[DD-PBE0 on HSE06 geometries] zinc-blende Si0.5Ge0.5, H interstitial (H(i)), an ordered alloy, charge 0, spin 1/2, about C3v symmetry, nucleus: Ge with 4 Si at 2.38 to 2.41 Å and 1 H at 2.69 Å, 3.86 Å from the atom with the most spin, mean of 3 alike (remark: this charge is never the stable one; probably depends on the cell's size; sensitive to the k-mesh; the isotropic part lacks core polarization): isotropic ⁷³Ge hyperfine coupling a = -3.44 MHz, axial ⁷³Ge hyperfine coupling b (A∥ = a + 2b) = -1.07 MHz